Simulation summary

Ge1 Pb4 Te5 in #79 was studied in AM05 (remark: doubtful: it includes the strain energy of another functional's geometry), where its ΔEf equals -0.3 eV per atom.
Within DFT-r2SCAN, the (100) Ba1 Ge1 In1 Pd2 surface in #129 (9.0 Å thick film) (remark: doubtful) is found to have a mean density of states in a window of roughly ±0.2 eV centred on EF of 0.706 states/eV per atom.
The neutral V_Au defect in Al3 Au1 Pt2 Zr3 in #157 (supercell size: 54 atoms, reference: pure elements) was studied in DFT-r2SCAN, where its defect formation energy equals 2.7 eV.
Within DFT-r2SCAN, the neutral V_Cr defect in Cr2 N5 W3 in #187 (40-atom simulation cell) is found to have a spin polarization near the Fermi level of 21.67 % and a total spin moment per cell of 12.68 μB.
Within MACE-MPA-0 (machine-learned potential), Al1 B3 N1 P3 in #38 is found to have a volume per atom of 12 Å³/atom.
As2 Cd1 Ge2 P2 Zn1 in #5 was studied in mTASK, where its direction-averaged hole mass mh (harmonic mean) equals 0.189 m0.
Ga substituting for Si (4-fold site) in PuPt2Si2 in P4/nmm (25% Ga) was studied in HSE12s (remark: not the ground state), where its mean density of states in a window of roughly ±0.4 eV centred on EF equals 0.415 states/eV per atom, its spin polarization near the Fermi level equals 2.40 %, its total spin moment per cell equals 10.52 μB and its maximum spin magnetic moment on a single atom equals 4.921 μB.
Si substituting for Nb in L12 NbRu3 in Pm-3m (12.5% Si) was studied in optB88-vdW, where its mean density of states in a window of roughly ±0.4 eV centred on EF equals 1.078 states/eV per atom.
The Mo_Ge defect (6-fold site) in Ge3 N4 in #141 (1 in every 12 substituted) was studied in DFT-PBEsol (remark: doubtful: the moment doesn't fit the electron count, so bands are partly filled on this k-mesh), where its total spin moment per cell equals 1.778 μB and its maximum spin magnetic moment on a single atom equals 0.985 μB.
Within AM05, the (010) Mo1 W1 surface in #38 (6.7 Å thick film) (remark: doubtful: it includes the strain energy of another functional's geometry) is found to have an E_surf of 3.6 J/m2.
ScNb2O6 in P21/c was studied in MS-PBEl (remark: doubtful: it includes the strain energy of another functional's geometry), where its ΔEf equals -2.8 eV per atom.
The Sn_Si defect in Au3 Ba1 Si1 in #11 (1 in every 6 substituted) was studied in DFT-r2SCAN, where its mean density of states in a window of roughly ±0.4 eV centred on EF equals 0.354 states/eV per atom.
The neutral Vac_Sn defect (site 3 of 4) in S5 Se5 Sn4 V1 in #156 (45-atom simulation cell) was studied in r²SCAN+D3(BJ), where its mean density of states in a window of roughly ±0.4 eV centred on EF equals 0.329 states/eV per atom, its spin polarization near the Fermi level equals 18.30 % and its total spin moment per cell equals 7.222 μB.
The (11-20) surface of RuRhCoAl3 in P3m1 (4.1 Å film) was studied in DFT-HSE06, where its work function φ equals 4.8 eV.
Within DFT-HSE06, the neutral Bi_Te defect (next to 1 Bi and 5 In) in Bi1 In3 Te4 in #139 (supercell size: 32 atoms, reference: pure elements) (remark: doubtful: it includes the strain energy of another functional's geometry) is found to have a defect formation energy of 0.6 eV.
Within DFT-r2SCAN, the (101) Cu4 Sn2 Sr1 surface in #140 (8.4 Å thick film) is found to have a work function φ of 3.9 eV.
Within DFT-r2SCAN, As1 Ga3 N1 P1 in #44 is found to have a volume per atom of 18 Å³/atom.
Within Hartree-Fock, the Sn_Sb defect in Ag1 Fr5 Sb2 in #166 (1 in every 8 substituted) is found to have a total spin moment per cell of 1 μB and a maximum spin magnetic moment on a single atom of 0.293 μB.
Within DFT (LDA), the P_Si defect (site 4 of 5) in Si5 Sn7 in #6 (1 in every 10 substituted) is found to have a theoretical energy separation between the highest filled and lowest empty states of 0.000 eV.
Within DFT-r2SCAN, Y3C2 in P-3m1 is found to have a theoretical energy band gap of 0.0 eV.
Within DFT-PBEsol, the (100) surface of Sr2SnSb2 in P4/mbm (16.4 Å film) is found to have an E_surf of 0.5 J/m2.
La2 Mg3 Pd2 in #12 was studied in r²SCAN+SOC, where its theoretical energy band gap equals 0.0 eV.
In5 Sr1 Y4 in #123 was studied in DFT-r2SCAN, where its mean density of states in a window of roughly ±0.2 eV centred on EF equals 0.517 states/eV per atom.
the (11-20) Cl6 Mg1 Rb1 Rh1 surface in #149 (6.2 Å thick film) was studied in HISS, where its electron affinity (EA) equals 5.3 eV.